{"compound": "amorphous SiO2 with 4.1 OH/nm²", "system": "reaction C10H23Si* + H2 → C10H24Si + H* at a full inhibitor layer of (dimethylamino)dimethyl(octyl)silane (bound by SiMe2(nOct)(NMe2) + H* → SiC10H23* + C2H7N; 2.8 per nm²), 10 Pa gas pressure, 1.45 nm² cell", "method": "transition-state theory on ωB97M-V//r2SCAN+rVV10", "remark": "r2SCAN+rVV10 missed its lab check on layers' densities and losses; crowded by its periodic images; one patch of a glass that a learned potential made; the reference surface relaxed to a lower form; the slab has a lower form", "log10(r_net / s⁻¹) per site at 150 °C, competing reactions neglected": -27.9, "log10(r_net / s⁻¹) per site at 250 °C, competing reactions neglected": -22.1, "log10(r_net / s⁻¹) per site at 350 °C, competing reactions neglected": -18.2, "log10(r_net / s⁻¹) per site at 450 °C, competing reactions neglected": -15.3}
{"compound": "bare W(110)", "system": "reaction SiH2(NEt2)2 → SiH(NEt2)2* + H* (SiH2(NEt2)2 = bis(diethylamino)silane) at a full inhibitor layer of butanethiol (bound by BuSH → C4H9S* + ½ H2; 6.1 per nm²), less one molecule per cell,, 1.48 nm² cell, gas at 10 Pa", "method": "transition-state theory on optB88-vdW//r2SCAN+rVV10", "remark": "not checked against measurements; from a constrained structure, not a true saddle; the final products' energy is unknown; the inhibitors move aside, over an unknown barrier; the reference layer relaxed to a lower form; the top may be a constrained point on the way into the layer; with estimated vibrations", "log10(r_net / s⁻¹) per site at 150 °C, competing reactions neglected": -39.0, "log10(r_net / s⁻¹) per site at 250 °C, competing reactions neglected": -32.2, "log10(r_net / s⁻¹) per site at 350 °C, competing reactions neglected": -27.5}
{"compound": "amorphous TiO2 carrying chemisorbed O-MoO2(acac)* (from MoO2(acac)2 + O-H*, Hacac eliminated), 4.1 OH per nm²", "system": "reaction MoO2(acac)* + H2 → MoHO(OH)(acac)*, 10 Pa gas pressure, 1.46 nm² cell", "method": "transition-state theory on HSE06-D3(BJ)//r2SCAN+rVV10", "remark": "not checked against measurements; one patch of a glass that a learned potential made; the precursor's own reaction is doubtful; the product can fall back, so it assumes a further step that takes 1 s; with estimated vibrations", "log10(r_net / s⁻¹) per site at 150 °C, competing reactions neglected": -20.5, "log10(r_net / s⁻¹) per site at 250 °C, competing reactions neglected": -18.7, "log10(r_net / s⁻¹) per site at 350 °C, competing reactions neglected": -17.4, "log10(r_net / s⁻¹) per site at 450 °C, competing reactions neglected": -16.6}
{"compound": "bare Cu(111)", "system": "reaction [C4H11O3Si]H* + HfCp(NMe2)3 → [C4H11O3Si]Hf(C5H5)(NMe2)2* + HNMe2 (HfCp(NMe2)3 = (cyclopentadienyl)tris(dimethylamido)hafnium) at a full inhibitor layer of butyltrihydroxysilane (bound by Si(nBu)(OH)3 → SiC4H11O3* + ½ H2; 5.4 per nm²), less one molecule per cell,, 1.48 nm² cell, gas at 10 Pa", "method": "transition-state theory on rev-vdW-DF2//r2SCAN+rVV10", "remark": "not checked against measurements; from a constrained structure, not a true saddle; the final products' energy is unknown; the reference layer relaxed to a lower form; with estimated vibrations", "log10(r_net / s⁻¹) per site at 150 °C, competing reactions neglected": -29.8, "log10(r_net / s⁻¹) per site at 250 °C, competing reactions neglected": -24.6, "log10(r_net / s⁻¹) per site at 350 °C, competing reactions neglected": -21.1}
{"compound": "monoclinic HfO2(-111) hydroxylated to 2.3 OH/nm² at terminal sites and 2.3 OH/nm² at bridging sites", "system": "reaction [C6H6N]* + Ru(EtCp)2 → EtCp* + [C6H6N]Ru(EtCp) (Ru(EtCp)2 = bis(ethylcyclopentadienyl)ruthenium) at a full inhibitor layer of aniline (bound by aniline + OH* → C6H6N* + H2O; 4.6 per nm²), less one molecule per cell,, 10 Pa gas pressure, 1.31 nm² cell", "method": "transition-state theory on rev-vdW-DF2//r2SCAN+rVV10", "remark": "not checked against measurements; from a constrained structure, not a true saddle; the final products' energy is unknown; with estimated vibrations", "log10(r_net / s⁻¹) per site at 150 °C, competing reactions neglected": -71.3, "log10(r_net / s⁻¹) per site at 250 °C, competing reactions neglected": -57.9, "log10(r_net / s⁻¹) per site at 350 °C, competing reactions neglected": -48.8}
{"compound": "clean Ru(0001)", "system": "reaction Hf(MeCp)2Me2 → Hf(MeCp)2Me* + Me* (Hf(MeCp)2Me2 = dimethylbis(methylcyclopentadienyl)hafnium), 10 Pa gas pressure, 1.57 nm² cell", "method": "transition-state theory on r2SCAN+rVV10", "remark": "this method missed its lab check on sticking probabilities; a higher saddle may lie on the way; a lower path may exist; other bonds change too; the adsorbed molecule has a nearly broken bond; with estimated vibrations", "log10(r_net / s⁻¹) per site at 150 °C, competing reactions neglected": 4.1, "log10(r_net / s⁻¹) per site at 250 °C, competing reactions neglected": 4.1, "log10(r_net / s⁻¹) per site at 350 °C, competing reactions neglected": 4.0, "log10(r_net / s⁻¹) per site at 450 °C, competing reactions neglected": 4.0}
{"compound": "amorphous Al2O3 with 7.2 OH/nm²", "system": "reaction [C8H11O2Si]* + Mo(CO)6 → [C8H11O2Si]Mo(CO)5* + CO at a full inhibitor layer of trimethoxy(phenyl)silane (bound by SiPh(OMe)3 + H* → SiC8H11O2* + CH4O; 1.8 per nm²), less one molecule per cell,, 10 Pa gas pressure, 1.11 nm² cell", "method": "transition-state theory on ωB97M-V//r2SCAN+rVV10", "remark": "not checked against measurements; one patch of a glass that a learned potential made; the slab has a lower form; with estimated vibrations", "log10(r_net / s⁻¹) per site at 150 °C, competing reactions neglected": -7.8, "log10(r_net / s⁻¹) per site at 250 °C, competing reactions neglected": -6.5, "log10(r_net / s⁻¹) per site at 350 °C, competing reactions neglected": -5.5}
{"compound": "pristine (100) surface of TiN", "system": "reaction [C5H4N]* + Mo(CO)6 → [C5H4N]Mo(CO)5* + CO at a full inhibitor layer of pyridine (bound by pyridine → C5H4N* + ½ H2; 4.5 per nm²), 10 Pa gas pressure, 1.78 nm² cell", "method": "transition-state theory on optB88-vdW//r2SCAN+rVV10", "remark": "not checked against measurements; from a constrained structure, not a true saddle; its electronic state is in doubt; the final products' energy is unknown; with estimated vibrations", "log10(r_net / s⁻¹) per site at 150 °C, competing reactions neglected": -61.7, "log10(r_net / s⁻¹) per site at 250 °C, competing reactions neglected": -50.3, "log10(r_net / s⁻¹) per site at 350 °C, competing reactions neglected": -42.5}
{"compound": "Si(100)-(2×1), with one H on each dimer atom, carrying the product of Si-H* + Ru(C6H6)(chd) → Si-Ru(C6H6)(chd·H)*", "system": "reaction Ru(C6H6)(chd·H)* + H2 → Ru(chd·H)(H2)* + C6H6 (with the co-reactant's H-H bond parted), 10 Pa gas pressure, 1.18 nm² cell", "method": "transition-state theory on r2SCAN+rVV10", "remark": "not checked against measurements; a higher saddle may lie on the way; a lower path may exist; with estimated vibrations", "log10(r_net / s⁻¹) per site at 150 °C, competing reactions neglected": -6.8, "log10(r_net / s⁻¹) per site at 250 °C, competing reactions neglected": -4.7, "log10(r_net / s⁻¹) per site at 350 °C, competing reactions neglected": -3.3, "log10(r_net / s⁻¹) per site at 450 °C, competing reactions neglected": -2.2}
{"compound": "hydroxylated m-ZrO2(-111) slab carrying 4.5 bridging OH per nm²", "system": "reaction O-H* + Zr(NMe2)4 → O-Zr(NMe2)3* + HNMe2 (Zr(NMe2)4 = tetrakis(dimethylamido)zirconium) at a full inhibitor layer of butanethiol (bound by BuSH + OH* → C4H9S* + H2O; 3.0 per nm²), 10 Pa gas pressure, 1.33 nm² cell", "method": "transition-state theory on HSE06-D3(BJ)//r2SCAN+rVV10", "remark": "not checked against measurements; an unconfirmed saddle; other bonds change too; the true top may be higher; with estimated vibrations", "log10(r_net / s⁻¹) per site at 150 °C, competing reactions neglected": 2.9, "log10(r_net / s⁻¹) per site at 250 °C, competing reactions neglected": 1.0, "log10(r_net / s⁻¹) per site at 350 °C, competing reactions neglected": -0.4}
{"compound": "hydroxylated wurtzite ZnO(0001), with 5.6 bridging OH per nm²", "system": "reaction O-[C3H9Si]* + Hf(NMe2)4 → O-Hf(NMe2)3* + [C3H9Si]NMe2 (Hf(NMe2)4 = tetrakis(dimethylamido)hafnium) at a full inhibitor layer of (dimethylamino)trimethylsilane (bound by SiMe3(NMe2) + H* → SiC3H9* + C2H7N; 2.8 per nm²), 1.44 nm² cell, gas at 10 Pa", "method": "transition-state theory on HSE06-D3(BJ)//r2SCAN+rVV10", "remark": "not checked against measurements; a higher saddle may lie on the way; from a constrained structure, not a true saddle; the polar slab has an unscreened field; the separated products may be too high; with estimated vibrations", "log10(r_net / s⁻¹) per site at 150 °C, competing reactions neglected": -38.0, "log10(r_net / s⁻¹) per site at 250 °C, competing reactions neglected": -32.2, "log10(r_net / s⁻¹) per site at 350 °C, competing reactions neglected": -28.3}
{"compound": "disordered RuO2 layer on Ru(0001), with 3.8 OH per nm² (a model of ruthenium's native oxide)", "system": "reaction [C5H5N]* + Ru(tmm)(CO)3 → [C5H5N]Ru(tmm)(CO)2* + CO (Ru(tmm)(CO)3 = tricarbonyl(trimethylenemethane)ruthenium) at a full inhibitor layer of pyridine (bound by pyridine → pyridine*; 1.9 per nm²), 1.57 nm² cell, gas at 10 Pa", "method": "transition-state theory on rev-vdW-DF2//r2SCAN+rVV10", "remark": "not checked against measurements; an upper limit; from a constrained structure, not a true saddle; its electronic state is in doubt; one patch of a glass that a learned potential made; other bonds change too; the final products' energy is unknown; the reference layer relaxed to a lower form; the true top may be higher; with estimated vibrations", "log10(r_net / s⁻¹) per site at 150 °C, competing reactions neglected": -24.3, "log10(r_net / s⁻¹) per site at 250 °C, competing reactions neglected": -19.9, "log10(r_net / s⁻¹) per site at 350 °C, competing reactions neglected": -16.9}
{"compound": "amorphous MoO3 with 4.1 OH per nm² (a model of molybdenum's native oxide), carrying the product of O-H* + Ru(tmm)(CO)3 → O-Ru(CO)3(tmm·H)*", "system": "reaction Ru(CO)3(tmm·H)* + H2 → RuH(CO)3* + tmm·H2, 10 Pa gas pressure, 1.46 nm² cell", "method": "transition-state theory on rev-vdW-DF2//r2SCAN+rVV10", "remark": "not checked against measurements; one patch of a glass that a learned potential made", "log10(r_net / s⁻¹) per site at 150 °C, competing reactions neglected": -11.6, "log10(r_net / s⁻¹) per site at 250 °C, competing reactions neglected": -8.9, "log10(r_net / s⁻¹) per site at 350 °C, competing reactions neglected": -7.0, "log10(r_net / s⁻¹) per site at 450 °C, competing reactions neglected": -5.6}
{"compound": "bare β-Mo2N(001)", "system": "reaction HfCl4 → HfCl3* + Cl*, 10 Pa gas pressure, 1.44 nm² cell", "method": "transition-state theory on r2SCAN+rVV10", "remark": "this method missed its lab check on sticking probabilities; r2SCAN+rVV10's magnetism here may be an artefact; the product can fall back, so it assumes a further step that takes 1 s; the product is barely a minimum; the slab has a lower form", "log10(r_net / s⁻¹) per site at 150 °C, competing reactions neglected": -9.1, "log10(r_net / s⁻¹) per site at 250 °C, competing reactions neglected": -7.2, "log10(r_net / s⁻¹) per site at 350 °C, competing reactions neglected": -5.9, "log10(r_net / s⁻¹) per site at 450 °C, competing reactions neglected": -4.9}
{"compound": "amorphous Si3N4 with 4.3×10¹⁴ cm⁻² NH2 and 4.3×10¹⁴ cm⁻² NH", "system": "reaction N-H* + Ru(EtCp)2 → N-Ru(EtCp)* + EtCpH (Ru(EtCp)2 = bis(ethylcyclopentadienyl)ruthenium) at a full inhibitor layer of (3-aminopropyl)triethoxysilane (bound by APTES → SiC9H22NO3* + H*; 1.7 per nm²), less one molecule per cell,, 10 Pa gas pressure, 1.16 nm² cell", "method": "transition-state theory on HSE06-D3(BJ)//r2SCAN+rVV10", "remark": "not checked against measurements; an unconfirmed saddle; its edge-sharing tetrahedra may be unusually reactive; one patch of a glass that a learned potential made; the separated products may be too high; the slab has a lower form; with estimated vibrations", "log10(r_net / s⁻¹) per site at 150 °C, competing reactions neglected": -19.5, "log10(r_net / s⁻¹) per site at 250 °C, competing reactions neglected": -15.6, "log10(r_net / s⁻¹) per site at 350 °C, competing reactions neglected": -13.2}
{"compound": "2×1-reconstructed Ge(100) with both atoms of each dimer terminated by one H apiece", "system": "reaction Ge-H* + SiCl4 → Ge-SiCl3* + HCl, 10 Pa gas pressure, 1.28 nm² cell", "method": "transition-state theory on ωB97M-V//r2SCAN+rVV10", "remark": "r2SCAN+rVV10 missed its lab check on sticking probabilities; with estimated vibrations", "log10(r_net / s⁻¹) per site at 150 °C, competing reactions neglected": -19.2, "log10(r_net / s⁻¹) per site at 250 °C, competing reactions neglected": -15.4, "log10(r_net / s⁻¹) per site at 350 °C, competing reactions neglected": -12.9, "log10(r_net / s⁻¹) per site at 450 °C, competing reactions neglected": -11.0}
{"compound": "bare TiSi2(001) in the C54 phase", "system": "reaction Hf(NMe2)4 → C8H23HfN4* + H* (by C-H scission; Hf(NMe2)4 = tetrakis(dimethylamido)hafnium) at a full inhibitor layer of ethanol (bound by EtOH → C2H5O* + H*; 5.1 per nm²), less one molecule per cell,, 10 Pa gas pressure, 1.57 nm² cell", "method": "transition-state theory on r2SCAN+rVV10", "remark": "not checked against measurements; a lower path may exist; a product has no bond to the surface, and might desorb; assumes that the H is carried off; the inhibitors move aside, over an unknown barrier; the slab has a lower form; with estimated vibrations", "log10(r_net / s⁻¹) per site at 150 °C, competing reactions neglected": -18.3, "log10(r_net / s⁻¹) per site at 250 °C, competing reactions neglected": -16.2, "log10(r_net / s⁻¹) per site at 350 °C, competing reactions neglected": -14.8}
{"compound": "clean Pt(111)", "system": "reaction [C5H4N]* + MoO2Cl2 → Cl* + [C5H4N]MoO2Cl* at a full inhibitor layer of pyridine (bound by pyridine → C5H4N* + ½ H2; 4.2 per nm²), 10 Pa gas pressure, 1.67 nm² cell", "method": "transition-state theory on rev-vdW-DF2//r2SCAN+rVV10", "remark": "not checked against measurements; an unconfirmed saddle; the adsorbed precursor is ionized, so this holds only at about one per cell; the product can fall back, so it assumes a further step that takes 1 s; with estimated vibrations", "log10(r_net / s⁻¹) per site at 250 °C, competing reactions neglected": -20.3, "log10(r_net / s⁻¹) per site at 400 °C, competing reactions neglected": -18.7, "log10(r_net / s⁻¹) per site at 550 °C, competing reactions neglected": -17.6}
{"compound": "1 ML H(fcc)/Co(0001)", "system": "reaction Ru(EtCp)2 → Ru(EtCp)* + EtCp* (Ru(EtCp)2 = bis(ethylcyclopentadienyl)ruthenium), 10 Pa gas pressure, 0.84 nm² cell", "method": "transition-state theory on rev-vdW-DF2//r2SCAN+rVV10", "remark": "this method missed its lab check on sticking probabilities; a higher saddle may lie on the way; an unconfirmed saddle; another reaction may be faster; crowded by its periodic images; the product can fall back, so it assumes a further step that takes 1 s; with estimated vibrations", "log10(r_net / s⁻¹) per site at 150 °C, competing reactions neglected": -22.0, "log10(r_net / s⁻¹) per site at 250 °C, competing reactions neglected": -20.5, "log10(r_net / s⁻¹) per site at 350 °C, competing reactions neglected": -19.4, "log10(r_net / s⁻¹) per site at 450 °C, competing reactions neglected": -18.6}
{"compound": "bare Mo(110)", "system": "reaction Al(iBu)3 → C12H26Al* + H* (by C-H scission; Al(iBu)3 = triisobutylaluminium) at a full inhibitor layer of butanethiol (bound by BuSH → C4H9S* + ½ H2; 5.9 per nm²), less one molecule per cell,, 1.54 nm² cell, gas at 10 Pa", "method": "transition-state theory on rev-vdW-DF2//r2SCAN+rVV10", "remark": "not checked against measurements; an unconfirmed saddle; assumes that the H is carried off; with estimated vibrations", "log10(r_net / s⁻¹) per site at 150 °C, competing reactions neglected": -12.9, "log10(r_net / s⁻¹) per site at 250 °C, competing reactions neglected": -11.1, "log10(r_net / s⁻¹) per site at 350 °C, competing reactions neglected": -9.9}
{"compound": "amorphous Si2N2O (1.7 NH2/nm², 3.4 OH/nm², 3.4 NH/nm²)", "system": "reaction O-[C3H9Si]* + Ru(EtCp)2 → O-Ru(EtCp)* + [C3H9Si]EtCp (Ru(EtCp)2 = bis(ethylcyclopentadienyl)ruthenium) at a full inhibitor layer of (dimethylamino)trimethylsilane (bound by SiMe3(NMe2) + H* → SiC3H9* + C2H7N; 2.5 per nm²), 10 Pa gas pressure, 1.18 nm² cell", "method": "transition-state theory on ωB97M-V//r2SCAN+rVV10", "remark": "not checked against measurements; from a constrained structure, not a true saddle; its edge-sharing tetrahedra may be unusually reactive; one patch of a glass that a learned potential made; the final products' energy is unknown; the slab has a lower form; with estimated vibrations", "log10(r_net / s⁻¹) per site at 150 °C, competing reactions neglected": -57.2, "log10(r_net / s⁻¹) per site at 250 °C, competing reactions neglected": -46.6, "log10(r_net / s⁻¹) per site at 350 °C, competing reactions neglected": -39.4}
{"compound": "amorphous Ta2O5 with 4.7 OH per nm², carrying the product of Ru(PhEt)(Et-chd) → RuC8H12* + C8H10* (and then C8H10 leaves to the gas)", "system": "reaction Ru(Et-chd)* + H2 → RuH(Et-chd·H)*, 10 Pa gas pressure, 1.27 nm² cell", "method": "transition-state theory on optB88-vdW//r2SCAN+rVV10", "remark": "not checked against measurements; a barrierless path may exist; a lower path may exist; includes a rearrangement of the surface; one patch of a glass that a learned potential made; the path runs on past a lower product; the precursor's own reaction is doubtful; the product can fall back, so it assumes a further step that takes 1 s; the slab has a lower form; with estimated vibrations", "log10(r_net / s⁻¹) per site at 150 °C, competing reactions neglected": -19.2, "log10(r_net / s⁻¹) per site at 250 °C, competing reactions neglected": -17.7, "log10(r_net / s⁻¹) per site at 350 °C, competing reactions neglected": -16.7, "log10(r_net / s⁻¹) per site at 450 °C, competing reactions neglected": -16.0}
{"compound": "GaN(0001), with OH on three in four of the top Ga atoms and H2O on the rest", "system": "reaction O-H* + MoO2Cl2 → O-MoO2Cl* + HCl, 1.05 nm² cell, gas at 10 Pa", "method": "transition-state theory on r2SCAN+rVV10", "remark": "this method missed its lab check on sticking probabilities; a lower path may exist; includes a rearrangement of the surface; other bonds change too; the polar slab has an unscreened field; the slab has a lower form", "log10(r_net / s⁻¹) per site at 150 °C, competing reactions neglected": 0.9, "log10(r_net / s⁻¹) per site at 250 °C, competing reactions neglected": 2.7, "log10(r_net / s⁻¹) per site at 350 °C, competing reactions neglected": 2.0, "log10(r_net / s⁻¹) per site at 450 °C, competing reactions neglected": 1.3}